DFT results

rhombohedral Pt2CuIn4 (R-3m, no. 166), (10-11) slab, film thickness 7.4 Å by BEEF-vdW => density of states within about 0.2 eV of the Fermi level 0.427 states/eV per atom
cubic UGe3 (Pm-3m, no. 221), (111) slab, film thickness 7.2 Å by r2SCAN => density of states within about 0.2 eV of the Fermi level 1.248 states/eV per atom
trigonal Mg6PtAg2 (P-3m1, no. 164), (10-11) slab, film thickness 14.7 Å by HSE06 => density of states within about 0.2 eV of the Fermi level 0.347 states/eV per atom
monoclinic Ta2WGe3Si3 (C2, no. 5) by HSE06 => density of states within about 0.2 eV of the Fermi level 0.184 states/eV per atom
Ba5ZnIn2, (010)-cut slab, roughly 7 angstroms thick, using the ordered phase's crystallographic axes, outermost barium atoms replaced by strontium by PBEsol => density of states within about 0.2 eV of the Fermi level 0.781 states/eV per atom
monoclinic WReS3Se (Cm, no. 8), 2D slab, 3 layers thick by r²SCAN+D3(BJ) => density of states within about 0.2 eV of the Fermi level 0.458 states/eV per atom
Mg2Rh, (110)-cut slab, thickness: approx. 11 Å by PBEsol => density of states within about 0.2 eV of the Fermi level 0.463 states/eV per atom
L12 Ni3Ge, (111) slab, film thickness 8.1 Å by PBEsol => density of states within about 0.2 eV of the Fermi level 1.257 states/eV per atom
hexagonal BaNi3 (P6_3/mmc, no. 194) by r2SCAN => density of states within about 0.2 eV of the Fermi level 0.812 states/eV per atom
rhombohedral Ti2SnN (R3m, no. 160), (11-20) slab, film thickness 7.7 Å by PBEsol => density of states within about 0.2 eV of the Fermi level 0.653 states/eV per atom
tetragonal Mg2Zr2Ti (I4/mmm, no. 139), (110) slab, film thickness 4.3 Å by r2SCAN => density of states within about 0.2 eV of the Fermi level 1.169 states/eV per atom
tetragonal YAgCu (I4mm, no. 107), (110) slab, film thickness 12.5 Å by LDA => density of states within about 0.2 eV of the Fermi level 0.592 states/eV per atom
BaCaCu2Si2 (P-3m1), (11-20) surface, 8.2 Å film by PBEsol => density of states within about 0.2 eV of the Fermi level 0.932 states/eV per atom
δ-Pd2Al3 (P-3m1), (11-20) surface, 4.2 Å film by HSE06 => density of states within about 0.2 eV of the Fermi level 0.495 states/eV per atom
tetragonal Nb4Mo3Cr (P4/mmm, no. 123) by PBEsol+SOC => density of states within about 0.2 eV of the Fermi level 0.701 states/eV per atom
Fe6PtNi2 (C2/m) by PBEsol => density of states within about 0.2 eV of the Fermi level 0.931 states/eV per atom, spin polarisation near the Fermi level -25.01 %, largest spin moment on one atom 2.615 μB
tetragonal CaNi2Cu4 (I4/mmm, no. 139), (101) slab, film thickness 3.8 Å by HSE06 (remark: doubtful) => density of states within about 0.2 eV of the Fermi level 0.281 states/eV per atom
tetragonal HfZr2Cu (P4/mmm, no. 123), (110) slab, film thickness 11.1 Å by r²SCAN+D3(BJ)-ATM+SOC => density of states within about 0.2 eV of the Fermi level 1.187 states/eV per atom
monoclinic NiAgSe3 (C2/m, no. 12), (010) slab, film thickness 11.6 Å by PBEsol => density of states within about 0.2 eV of the Fermi level 0.662 states/eV per atom
trigonal Ba2Ca7 (P-31m, no. 162) by r2SCAN => density of states within about 0.2 eV of the Fermi level 1.260 states/eV per atom
Ni4Zn, (110)-cut slab, approximately 12 Å thick, {210} in cubic notation, with cobalt replacing the outermost nickel by BEEF-vdW => density of states within about 0.2 eV of the Fermi level 1.354 states/eV per atom, spin polarisation near the Fermi level -65.94 %, largest spin moment on one atom 1.827 μB
triclinic Au3Ag2In2 (P-1, no. 2), (001) slab, film thickness 13.2 Å by WC (remark: doubtful) => density of states within about 0.2 eV of the Fermi level 0.305 states/eV per atom
orthorhombic ZnVO3 (Pnma, no. 62), (100) slab, film thickness 7.7 Å by r2SCAN => density of states within about 0.2 eV of the Fermi level 0.202 states/eV per atom, spin polarisation near the Fermi level 100 %, largest spin moment on one atom 1.331 μB
Ti2ZnAl3, (100)-cut slab, roughly 8 angstroms thick, using the ordered phase's crystallographic axes, outermost aluminum atoms replaced by tin by WC => density of states within about 0.2 eV of the Fermi level 0.612 states/eV per atom
rhombohedral Ba2Pt6AlP (R-3m, no. 166) by r2SCAN => density of states within about 0.2 eV of the Fermi level 0.374 states/eV per atom
MgRuGa, (110)-cut slab, thickness: approx. 14 Å by SG4 => density of states within about 0.2 eV of the Fermi level 0.603 states/eV per atom
tetragonal MoPt3Cu2 (P4/mmm, no. 123), (110) slab, film thickness 11.7 Å by PBEsol => density of states within about 0.2 eV of the Fermi level 0.801 states/eV per atom
HfZr2NbS8 (C2/m), sheet, 2 layers by LDA => density of states within about 0.2 eV of the Fermi level 0.304 states/eV per atom
Ag2Cu3, (101)-cut slab, roughly 8 Å in thickness, outermost Ag sites occupied by Ti by r2SCAN => density of states within about 0.2 eV of the Fermi level 0.565 states/eV per atom, spin polarisation near the Fermi level 28.95 %, largest spin moment on one atom 1.157 μB
LaY4Al2, (11-20)-cut slab, ≈8-Å-thick layer, indices in the ordered crystal's lattice basis by LDA => density of states within about 0.2 eV of the Fermi level 1.287 states/eV per atom
rhombohedral Sc4Cu2ZnAl (R-3m, no. 166), (11-20) slab, film thickness 7.0 Å by PBEsol => density of states within about 0.2 eV of the Fermi level 0.986 states/eV per atom
hexagonal PtPd3 (P-6m2, no. 187), (11-20) slab, film thickness 5.5 Å by HSE06 => density of states within about 0.2 eV of the Fermi level 0.982 states/eV per atom